Simulation summary

formula	system	theory	remark	instantaneous projectile kinetic energy [eV]
(101) surface of α-cristobalite SiO$_2$ with a single-silanol density of 4.9 per nm²	one impact of a neutral 25 eV Ar atom, incident along the surface normal, on a trajectory passing 0.60 Å from the H atom 0.1 Å above the top and 1.31 Å from the O atom 0.3 Å below the top, substrate at 0 K, at the moment of maximum force on the projectile	r2SCAN molecular dynamics	the total energy wasn't well conserved; one trajectory, not a mean	17.27